Computed values

Compound	Symmetry	System	Theory	Remark	Result
cubic Ag	Fm-3m	Zr substituting for Ag at the (111) coherent twin boundary	r2SCAN (VASP)	-	defect relaxation volume away from the fault, in the bulk-like region -0.2 Å³
zinc-blende InP	F-43m	In on P's site, charge +3, spin 1/2, about Cs symmetry, nucleus: P with 4 In at 2.54 to 2.56 Å, 7.39 Å from the atom with the most spin, mean of 2 alike	HSE06 hybrid DFT	this charge is never the stable one; the isotropic part lacks core polarization	³¹P Fermi contact hyperfine constant 19.4 MHz; anisotropic part of the ³¹P hyperfine tensor, (A∥ − a_iso)/2 5.59 MHz